Simulation summary

formula	case	theory	remark	result
Ni(001) on HfO2(001) (tetragonal zirconia structure)	-	r²SCAN+rVV10	-	spacing 1.61 Å
TaC(100)/Ca4Bi2O(001) stack	-	r²SCAN+rVV10	this method failed a lab check: work of separation	work of separation 0.91 J/m²
hexagonal BN(0001) deposited on LiC(101)	-	r²SCAN+rVV10 with HSE06 band edges	-	valence offset (film less substrate) -0.09 eV; conduction offset (film less substrate) 0.78 eV
ZrRu(111)/Te2O5(100) stack	-	r²SCAN+rVV10	-	shortest distance across 2.00 Å; interface dipole -2.81 eV
RuTe2(100)/Y2SiO5(10-1) stack	-	r²SCAN+rVV10	-	work of separation 0.61 J/m²; shortest distance across 2.35 Å; interface dipole -0.13 eV
MgS(100)/Bi2Al4O9(001) stack	-	r²SCAN+rVV10	-	work of separation 0.37 J/m²; shortest distance across 2.03 Å; interface dipole 1.08 eV
I4/m Zr5Te4(110) on P-3m1 MgCl2(0001)	-	r²SCAN+rVV10	-	shortest distance across 3.27 Å; interface dipole 0.43 eV
B in place of Si at the interface of Al(001) on Si(001)	1.69×10¹⁴ per cm²	r2SCAN	a lone dopant may differ; an idealized interface; this method failed its lab check	shift of the electron barrier (doped less clean) 0.06 eV
monolayer SnS2 on Cr(100)	-	r²SCAN+rVV10 with HSE06 band edges	the sheet didn't stay whole; this method failed a lab check: a barrier's change between two contacts, against spectra	electron barrier 0.697 eV; hole barrier 1.766 eV
PtSb(10-10)/Na(100) stack	-	r²SCAN+rVV10	-	work of separation 1.29 J/m²; shortest distance across 2.97 Å; contact potential 1.98 eV
CdZnTe2(110) contacted by Mo	-	r²SCAN with HSE06 band edges	this method failed a lab check: a barrier's change between two contacts on one III–V crystal; this method failed a lab check: a barrier's change between two nitrides or other such compounds on Si or Ge	electron barrier 0.45 eV; hole barrier 1.02 eV
ZnSe(110) contacted by Ti5Si3	-	r²SCAN with HSE06 band edges	this method failed a lab check: a barrier's change between two contacts on one III–V crystal; this method failed a lab check: a barrier's change between two nitrides or other such compounds on Si or Ge	electron barrier 0.55 eV; hole barrier 1.74 eV